DFT results

## potassium yttrium polyphosphate in P21, #4
DFT (r2SCAN) results
C44: 31.9 GPa
C55: 54.1 GPa
C66: 42.7 GPa
C15: -8.6 GPa
C25: -13.5 GPa
C35: 3.0 GPa

## Ag2InGaTe2Se2 in C2
r2SCAN+rVV10 and r2SCAN results
C11: 77.8 GPa
C12: 44.6 GPa
C13: 32.2 GPa
C22: 59.7 GPa
C23: 45.1 GPa
C33: 74.4 GPa

## MgHgTe2 in I-42d
r2SCAN+rVV10 and r2SCAN results
C11: 50.2 GPa
C12: 35.5 GPa
C13: 35.8 GPa
C33: 51.9 GPa
C44: 18.7 GPa
C66: 18.5 GPa

## Be2Si2As3P in C2, #5
DFT (r2SCAN) results
C46: 0.4 GPa